We ran r2SCAN on SiO₂ (silica) (P6₂22) (+1.5% strain along the [1-100] axis, no transverse cell relaxation) and found that its average electron effective mass is 0.52 m₀. Measurements on SiO2 (amorphous) find an electron mass of 0.5 m_e (film, tunnelling effective mass, thermally grown thin oxide, Fowler-Nordheim tunnelling).

When Sc₅FeSb₃ (P6₃/mcm) is calculated with MACE-MPA-0 (machine-learned potential), the elastic constant C44 is 27.43 GPa, the ν (Hill average) is 0.278, the longitudinal wave velocity of the polycrystalline aggregate is 4.457 km/s, the transverse sound velocity v_t of the polycrystalline aggregate is 2.473 km/s and the θ_D^el is 295.0 K.

We ran LAK on CaIn₂AsP (P6₃mc) and found that its directional harmonic mean hole mass ⟨1/m_h*⟩⁻¹ is 0.183 m₀.

We ran LDA on HfTa2NbC4 (Cm) (-2.25% biaxial strain in the (001) plane, other dimensions held) and found that its N(E) within ~0.2 eV of E_F is 0.301 states/eV per atom, its ΔE vs. the undeformed cell is 30.83 meV per atom and its mean in-plane normal stress in the tension-positive convention is -21.18 GPa.